LiTh2(PO4)3 (Cc): theory against experiment

Density: calculated: r2SCAN 5.29 g/cm³ | measured: 5.294 g/cm³ (monoclinic, X-ray diffraction)